Simulation summary

[DFT-PBE] MoN (110) in I4/mmm, 8.0 Å film: workfunction = 3.8 eV; vs experiment: MoN (phase not stated): work function 5.33 eV (capacitor top electrode material)
[DFT-PBEsol] ScGaO3 in R3c: calculated Eg = 3.9 eV
[DFT (LDA)] Na2Bi2S3Te in Cm, (010) surface, 6.3 Å film: EA = 4.4 eV
[DFT-PBEsol] InAlPAs in R3m, (11-20) surface, 8.2 Å film: EA = 4.0 eV